LAK ΔSCF on r2SCAN geometries run on InGaZnO4 (amorphous), O atom (of those within 4 Å) whose 1s level changes most at interstitial H (charge -1) (remark: not checked against measurements; a learned potential made the glass; some sites aren't minima in HSE06; some sites include a lasting rearrangement of the glass; most sites probably have a lower form) finished: intersite spread in the chemical shift of the O 1s photoelectron binding energy (1σ, 66 sites) = 0.45 eV